Within PW91, ordered AlAs₀.₂₅Sb₀.₇₅ (space group No. 65) is found to have a mean density of states in a window of roughly ±0.2 eV centred on EF of 0.460 states/eV per atom.
ordered Ba₀.₅Sr₀.₅Fe₂ (space group No. 20) was studied in PBE, where its a-axis lattice constant equals 8.989 Å, its unit cell dimension b equals 9.166 Å and its lattice constant c equals 6.253 Å.
In3GaAs2Sb2 (space group R3m) (-0.5% uniaxial strain along [11-20]) was studied in PBE, where its computed energy gap equals 0.00 eV.
Within MACE-MPA-0 (machine-learned potential), Cs₂PdI₆ (space group No. 139) (remark: without LO-TO splitting) is found to have an ω_max(Γ) of 196 cm⁻¹.
GdRh₄B₄ (space group No. 137) was studied in PBE+U, where its magnetic moment per atom equals 0.80 μ_B/atom.
ordered Sn₀.₂Si₀.₈C (space group No. 156) (+1.6% (0001) biaxial strain, out-of-plane dimension fixed) was studied in GW (G₀W₀@PBE), where its computed min. direct gap equals 3.096 eV.
Within r2SCAN, SiO₂ (space group No. 56) (+3% (100) biaxial strain, out-of-plane dimension fixed) is found to have an orientationally averaged effective hole mass (harmonic average) of 2.646 m₀ and a direction-averaged in-plane stress σip (positive for tension) of 8.181 GPa.
ordered Hf₀.₅Zr₀.₅O₂ (space group No. 65) was studied in PBE, where its relative energy E_rel (reference: P4/mmm structure) equals -40.43 meV per atom.
Ti2AuCu (space group P4mm) was studied in SCAN, where its mean density of states in a window of roughly ±0.2 eV centred on EF equals 0.531 states/eV per atom and its Fermi velocity averaged over the Fermi surface equals 4.018 10⁵ m/s.
SrSnBr₄ (space group No. 129) (pressure: 3 GPa) was studied in rVV10, where its electron effective mass m* equals 0.46 m₀.
FeWO3F2 (space group Cmcm) was studied in PBE+U, where its atomic volume equals 13.8 Å³ per atom.
Within PBE, SiC₇ (space group No. 215) (biaxially strained by +0.8% in the (001) plane) is found to have a ρ_calc of 3.321 g/cc, an average nearest-neighbor distance of 1.640 Å, a shortest bond length from C to its first coordination sphere of 1.620 Å, a longest C bond length in the first coordination shell of 1.770 Å and an εzz (z normal to the (001) plane) of -0.322 %.
Within PBEsol, Na₄HgP₂ (space group No. 166) (remark: doubtful) is found to have a ⟨ε∞⟩ of 6.075 and an orientationally averaged refractive index in the long-wavelength limit of 2.465.
TaWCr₂P₄ (space group No. 38) (pressure: 9 GPa) was studied in r2SCAN, where its longest Cr bond length in the first coordination shell equals 2.351 Å and its relative volume variation equals -3.883 %.
Within r2SCAN+rVV10, InB₂N₂Sb (space group No. 156) (pressure: 6 GPa) is found to have an atomic volume of 11.5 Å³ per atom.
Ta3WSi4C8 (space group I-4m2) was studied in PBEsol, where its atomic volume equals 12.1 Å³ per atom.